amorphous HfO2 with 6.7 OH per nm², reaction O-H* + HfCp(NMe2)3 → O-Hf(C5H5)(NMe2)2* + HNMe2 (HfCp(NMe2)3 = (cyclopentadienyl)tris(dimethylamido)hafnium) at a full inhibitor layer of butanoic acid (bound by nPrCOOH + OH* → C4H7O2* + H2O; 5.0 per nm²), less one molecule per cell,, 1.19 nm² cell | rev-vdW-DF2//r²SCAN+rVV10 (remark: not checked against measurements; a surface atom is drawn up, over an unknown barrier; an unconfirmed saddle; one patch of a glass that a learned potential made) | transition-state energy (relative to the separated reactants) 1.12 eV | activation barrier (from the adsorbed state) 1.93 eV | shift of the transition-state energy by the inhibitor (inhibited less uninhibited surface, each at its best site) 2.52 eV
β-Si3N4(0001) slab with coverages of 6.0 nm⁻² for Si-H and 6.0 nm⁻² for NH, reaction Si-H* + RuO4 → Si-(RuO4·H)*, 1.50 nm² cell | r²SCAN+rVV10 (remark: this method missed its lab check on barriers) | transition-state energy (relative to the separated reactants) -0.18 eV